cesium potassium indium chloride Cs2KInCl6 (R-3) by PET-OMAD-S+D3(BJ) (machine-learned potential) -> volume 30.6 Å3/atom
Pt4Pd6LiAu intermetallic (I4/mmm) by PBEsol+DMFT -> calculated VBM–CBM gap 0.00 eV
InCu intermetallic (P63/mmc), under an applied pressure of 20 GPa by HSE -> wavenumber of the lowest-lying optical phonon at the Brillouin zone centre (negative if imaginary) 138.0 cm^-1
beryllium zinc mercury selenide Be2ZnHgSe4 (I-4) by PET-OMat-S (machine-learned potential) -> B0 60 GPa
CaO2 (Immm) by HISS (remark: without LO-TO splitting) -> maximum zone-center phonon frequency (no LO-TO splitting) 1024 cm^-1
barium strontium arsenide Ba2SrAs2 (P-3m1) by LDA (remark: doubtful: the gap is so narrow that the bands may be inverted) -> hole eff. mass (directional harmonic avg.) 0.260 mₑ
B2Al2N3As (Pmm2) by mTASK -> average DOS within approximately ±0.2 eV of the Fermi level 0.155 states/eV per atom
Ag2CdGeS2Se2 (Fmm2) by GGA-PBEsol -> wavenumber of the lowest-lying optical phonon at the Brillouin zone centre (negative if imaginary) 27.73 cm^-1
radium strontium selenide RaSr2Se3 (P-3m1), biaxially strained by +2% in the (11-20) plane by r²SCAN (remark: without LO-TO splitting) -> maximum zone-center phonon frequency (no LO-TO splitting) 175 cm^-1
calcium platinum boride CaPt3B (P4mm) by r²SCAN -> c-axis resistivity scaling figure of merit (ρ0λ) 12.58 10⁻¹⁶ Ω m²
ZnCdSb2P2 (P1) by r²SCAN -> highest phonon frequency at q = 0 for the cell used in the calculation 417.9 cm^-1, mixing energy relative to CdSbP and ZnSbP in the C2 structure 2.683 meV per atom
Sn3S4Se2 (C2/m), -4.5% uniaxial deformation along [010] by HSE06+D3(BJ) -> wavenumber of the lowest-lying optical phonon at the Brillouin zone centre (negative if imaginary) 50.86 cm^-1
MgO2 (Pa-3) by r²SCAN+D3(BJ) (remark: without LO-TO splitting) -> maximum zone-center phonon frequency (no LO-TO splitting) 916 cm^-1
Li2GeSe3 (Imm2), biaxially strained by +2% in the (001) plane, cell otherwise fixed by HSE (remark: without LO-TO splitting) -> maximum zone-center phonon frequency (no LO-TO splitting) 338 cm^-1
In2Ga2PAs3 (P3m1), +2.4% uniaxial deformation along [0001] by CAM-B3LYP -> volume 25.3 Å3/atom
InGaSb2Se2Te4 (Pm) by r²SCAN+D3(BJ) -> lattice parameter a 7.167 Å, unit-cell edge length b 4.050 Å, cell length c 10.19 Å, volumetric mass density 6.272 g cm⁻³, average distance from each atom to its closest neighbor 2.786 Å, β (conventional cell) 101.0 deg
Al2PAsO8 (Cmmm), +1.2% shear deformation between [001] and [100] by DD-r²SCANH -> calculated VBM–CBM gap 5.73 eV
rubidium lead zinc fluoride Rb2PbZnF6 (Fm-3m) by vdW-DF -> E_form -2.93 eV/atom
Li5AgCu4 intermetallic (Cmmm) by r²SCAN -> average distance between Li and its 12 nearest neighbours 2.749 Å
zinc gallium telluride ZnGa2Te4 (P-42m) by GGA-PBEsol -> volume 29.4 Å3/atom
Mg2Pb3S3Se2 (R-3m), biaxially strained by -2% in the (10-10) plane by r²SCAN -> wavenumber of the lowest-lying optical phonon at the Brillouin zone centre (negative if imaginary) 34.84 cm^-1
LaAsO4 (I41/amd), lattice parameters set to InAsO4 values by GGA-PBEsol -> static relative permittivity 10.6
PtNi2Co3 (P4/mmm), on the lattice of PtNi2Al3 by PET-OMat-S (machine-learned potential) (remark: without LO-TO splitting) -> maximum zone-center phonon frequency (no LO-TO splitting) 204 cm^-1
Mg3ZnSe4 (R-3m) by LDA -> E_form -1.00 eV/atom